aluminum in place of silicon close to where SiO2 meets the polar surfaces of the 4H polytype of SiC, 3.2 Å from interface 1 toward the 4H-SiC bulk, Si face (0001) of 4H-SiC in contact with SiO2, C-coordinated site, CN = 4 by HSE06 (remark: one site in one model; a charge may be bound only by the small cell; this method missed its lab check) => vertical 0 → -1 trap level referenced to the VBM of 4H-SiC 0.36 eV, reorganization energy in the final charge state, q = 0 → -1 0.19 eV, mass-weighted structural difference between the equilibrium geometries in charge states 0 and -1 0.7 amu^½ Å
near-interface V_C at Al2O3/4H-SiC(0001), Al2O3 on silicon-face (0001) 4H-SiC, site in the SiC 1.4 Å away from interface 1, with 4 nearest-neighbour Si by HSE06 (remark: one site in one model; a metastable level; the defect moves or rebonds away from this site; this method missed its lab check; includes rebonding) => vertical 0 → +1 trap level referenced to the VBM of 4H-SiC 0.43 eV, reorganization energy in the final charge state, q = 0 → +1 1.37 eV, mass-weighted structural difference between the equilibrium geometries in charge states +1 and 0 12.8 amu^½ Å